First-principles data

Q: What does LAK with a full core hole on r2SCAN geometries give for an O atom (neighbours Ga at 1.86 Å (which has 3 O), Zn at 1.93 Å (4 O), In at 2.15 Å (5 O); 2.1 Å from the defect) at an O vacancy (charge 0; the missing O was bonded to 3 Ga; nearest metals Ga at 1.7 Å, Ga at 1.9 Å, Ga at 2.4 Å, Ga at 2.8 Å and Zn at 3.3 Å) in amorphous InGaZnO4 cooled from the melt at 3 K/ps (remark: such values missed their lab check; a learned potential made the glass)?
A: The change in oxygen K-edge X-ray absorption onset energy from that of the same atom without the defect is -0.33 eV and the shift in the center of gravity of the O K-edge absorption relative to the same atom without the defect is -0.18 eV.

Task: estimate the r2SCAN with a full core hole result for an O atom (of a hydroxyl; neighbours Zn at 2.12 Å (which has 4 O), In at 2.19 Å (5 O), In at 2.20 Å (6 O); H at 0.982 Å; 0.98 Å from the defect) at interstitial H (charge +1; as a hydroxyl; nearest metals In at 2.5 Å, In at 2.6 Å, Zn at 2.8 Å, In at 3.1 Å and Ga at 3.3 Å) in amorphous mixed oxide of indium, gallium and zinc in the atomic proportions 10:1:1 (remark: such values missed their lab check; a learned potential made the glass).
Answer: change in oxygen K-edge X-ray absorption onset energy from that of the same atom without the defect 2.41 eV and shift in the center of gravity of the O K-edge absorption relative to the same atom without the defect 0.87 eV

Task: estimate the r2SCAN with a full core hole result for an O atom (neighbours Ga at 1.82 Å (which has 4 O), Ga at 1.87 Å (5 O), Zn at 2.01 Å (5 O); 3.31 Å from the defect) at an O vacancy (charge +2; the missing O was bonded to 1 In, 1 Ga and 1 Zn; nearest metals In at 2.4 Å, Zn at 2.4 Å, Ga at 3.2 Å, Ga at 3.3 Å and In at 3.4 Å) in amorphous mixed oxide of indium, gallium and zinc in the atomic proportions 1:3:2 (remark: such values missed their lab check; a learned potential made the glass; includes a lasting rearrangement of the glass).
Answer: change in oxygen K-edge X-ray absorption onset energy from that of the same atom without the defect -0.72 eV and shift in the center of gravity of the O K-edge absorption relative to the same atom without the defect 0.15 eV

Task: estimate the LAK with a full core hole on r2SCAN geometries result for an O atom (neighbours Ga at 1.90 Å (which has 4 O), Zn at 1.94 Å (4 O), Zn at 1.98 Å (3 O), Zn at 2.05 Å (3 O); 3.17 Å from the defect) at an O vacancy (charge 0; the missing O was bonded to 4 Zn; nearest metals Zn at 1.5 Å, Zn at 1.8 Å, Zn at 1.9 Å, Zn at 3.2 Å and Zn at 3.3 Å) in amorphous In-Ga-Zn oxide (In:Ga:Zn = 1:1:4) (remark: such values missed their lab check; a learned potential made the glass).
Answer: change in oxygen K-edge X-ray absorption onset energy from that of the same atom without the defect -0.36 eV and shift in the center of gravity of the O K-edge absorption relative to the same atom without the defect -0.05 eV

Q: What does LAK with a full core hole on r2SCAN geometries give for an O atom (neighbours In at 2.06 Å (which has 5 O), In at 2.13 Å (6 O), In at 2.15 Å (5 O); 2.97 Å from the defect) at an O vacancy (charge +2; the missing O was bonded to 1 In and 2 Ga; nearest metals In at 2.1 Å, Ga at 2.6 Å, Ga at 2.7 Å, Zn at 3.2 Å and In at 3.3 Å) in amorphous In-Ga-Zn oxide (In:Ga:Zn = 2:1:1) (remark: such values missed their lab check; a learned potential made the glass)?
A: The change in oxygen K-edge X-ray absorption onset energy from that of the same atom without the defect is -0.42 eV and the shift in the center of gravity of the O K-edge absorption relative to the same atom without the defect is -0.10 eV.

Task: estimate the r2SCAN with half a core hole result for an O atom (neighbours Ga at 1.84 Å (which has 4 O), Ga at 1.91 Å (3 O), In at 2.16 Å (6 O); 3.09 Å from the defect) at an O vacancy (charge 0; the missing O was bonded to 2 In, 1 Ga and 1 Zn; nearest metals Ga at 1.7 Å, Zn at 1.7 Å, In at 2.5 Å, In at 3.0 Å and Ga at 3.5 Å) in amorphous mixed oxide of indium, gallium and zinc in the atomic proportions 5:1:3 (remark: such values missed their lab check; a learned potential made the glass).
Answer: change in oxygen K-edge X-ray absorption onset energy from that of the same atom without the defect -0.14 eV and shift in the center of gravity of the O K-edge absorption relative to the same atom without the defect -0.05 eV

Task: estimate the r2SCAN with a full core hole result for an O atom (of a hydroxyl; neighbours Ga at 1.93 Å (which has 4 O), In at 2.23 Å (6 O); H at 0.980 Å; 0.98 Å from the defect) at interstitial H (charge +1; as a hydroxyl; nearest metals Ga at 2.5 Å, In at 2.7 Å, Ga at 2.9 Å, Ga at 3.2 Å and In at 3.2 Å) in amorphous indium gallium oxide with an atomic In:Ga ratio of 3:1 (remark: such values missed their lab check; a learned potential made the glass).
Answer: change in oxygen K-edge X-ray absorption onset energy from that of the same atom without the defect 2.18 eV and shift in the center of gravity of the O K-edge absorption relative to the same atom without the defect 0.89 eV

Task: estimate the LAK with a full core hole on r2SCAN geometries result for an O atom (of a hydroxyl; neighbours Ga at 1.95 Å (which has 4 O), Zn at 2.01 Å (4 O), In at 2.35 Å (5 O); H at 0.981 Å; 0.98 Å from the defect) at interstitial H (charge +1; as a hydroxyl; nearest metals Ga at 2.5 Å, Zn at 2.6 Å, Zn at 2.6 Å, Ga at 2.7 Å and In at 2.7 Å) in amorphous mixed oxide of indium, gallium and zinc in the atomic proportions 1:1:2 (remark: such values missed their lab check; a learned potential made the glass).
Answer: change in oxygen K-edge X-ray absorption onset energy from that of the same atom without the defect 2.22 eV and shift in the center of gravity of the O K-edge absorption relative to the same atom without the defect 0.87 eV

Task: estimate the LAK with a full core hole on r2SCAN geometries result for an O atom (neighbours In at 2.13 Å (which has 5 O), In at 2.20 Å (6 O), In at 2.22 Å (5 O), In at 2.52 Å (6 O); 2.34 Å from the defect) at an O vacancy (charge +2; the missing O was bonded to 3 In and 1 Zn; nearest metals In at 2.1 Å, Zn at 2.1 Å, In at 2.3 Å, In at 2.7 Å and In at 3.3 Å) in amorphous mixed oxide of indium, gallium and zinc in the atomic proportions 2:1:2 (remark: such values missed their lab check; a learned potential made the glass).
Answer: change in oxygen K-edge X-ray absorption onset energy from that of the same atom without the defect -0.23 eV and shift in the center of gravity of the O K-edge absorption relative to the same atom without the defect 0.27 eV

Q: What does r2SCAN with a full core hole give for an O atom (neighbours Ga at 1.84 Å (which has 4 O), Ga at 1.86 Å (4 O), Zn at 1.89 Å (4 O); 2.48 Å from the defect) at an O vacancy (charge +2; the missing O was bonded to 3 Ga; nearest metals Ga at 2.5 Å, Ga at 2.7 Å, Ga at 3.3 Å, Zn at 3.3 Å and Zn at 3.4 Å) in amorphous mixed oxide of indium, gallium and zinc in the atomic proportions 1:2:1 (remark: such values missed their lab check; a learned potential made the glass; includes a lasting rearrangement of the glass)?
A: The change in oxygen K-edge X-ray absorption onset energy from that of the same atom without the defect is 0.15 eV and the shift in the center of gravity of the O K-edge absorption relative to the same atom without the defect is -0.24 eV.

Task: estimate the LAK with a full core hole on r2SCAN geometries result for an O atom (neighbours Ga at 1.87 Å (which has 4 O), Zn at 1.98 Å (4 O), Zn at 1.99 Å (4 O), In at 2.54 Å (4 O); 3.35 Å from the defect) at an O vacancy (charge 0; the missing O was bonded to 2 In and 1 Ga; nearest metals Ga at 1.5 Å, In at 1.8 Å, In at 2.5 Å, Ga at 3.4 Å and Zn at 3.5 Å) in amorphous mixed oxide of indium, gallium and zinc in the atomic proportions 3:1:2 (remark: such values missed their lab check; a learned potential made the glass).
Answer: change in oxygen K-edge X-ray absorption onset energy from that of the same atom without the defect -0.53 eV and shift in the center of gravity of the O K-edge absorption relative to the same atom without the defect 0.10 eV

Task: estimate the r2SCAN with half a core hole result for an O atom (of a hydroxyl; neighbours Ga at 1.88 Å (which has 4 O), Ga at 1.99 Å (5 O); H at 0.983 Å; 0.98 Å from the defect) at interstitial H (charge +1; as a hydroxyl; nearest metals Ga at 2.4 Å, Ga at 2.5 Å, Ga at 2.7 Å, Ga at 3.1 Å and Ga at 3.3 Å) in a-Ga2O3 (remark: such values missed their lab check; a learned potential made the glass; includes a lasting rearrangement of the glass).
Answer: change in oxygen K-edge X-ray absorption onset energy from that of the same atom without the defect 1.61 eV and shift in the center of gravity of the O K-edge absorption relative to the same atom without the defect 1.14 eV